formula; case; method; average effective coordination number of Sc; average bond length of Sc [angstrom]; average effective coordination number of Hf; average bond length of Hf [angstrom]; average effective coordination number of Zr; average bond length of Zr [angstrom]
P21/c Hf0.5Zr0.5O2 with 9.38% of the cations replaced by Sc and 9.38% by P; 0 GPa, Hf13Zr13Sc3P3O64 quasirandom supercell, single configuration; r2SCAN+rVV10; 5.8; 2.106; 6.3; 2.107; 6.4; 2.128